Calculated properties

1. gaseous Cr(CO)4(PH3)⁺, quartet, cation of: tetracarbonyl(phosphine)chromium: ωB97X-D3(BJ) (remark: a ground state's spin is unsure) centre-to-ligand Cr–C distance 2.024 Å, distance between Cr and P 2.516 Å, narrowest C–Cr–C angle 89 degrees, max. bond angle C-Cr-C 163 degrees, minimum C-Cr-P angle 98 degrees, maximum bond angle θ(C-Cr-P) 99 degrees